First-principles data

m-ZrO2, Zr interstitial, charge +3, spin 1/2, about C1 symmetry, nucleus: Zr with 7 O at 2.01 to 2.36 Å and 1 Zr at 2.57 Å, 2.57 Å from the atom with the most spin
functional: HSE06
remark: hardly checked against measurements for such a metal; much of the isotropic part may be the PAW potential's error; the isotropic part is numerically unsure by about 3 MHz; the orbital term is left out, and may be large; the isotropic part lacks core polarization
principal ⁹¹Zr hyperfine value (smallest in size): -10.7 MHz
principal ⁹¹Zr hyperfine value (middle in size): 38.1 MHz
principal ⁹¹Zr hyperfine value (largest in size): 42.6 MHz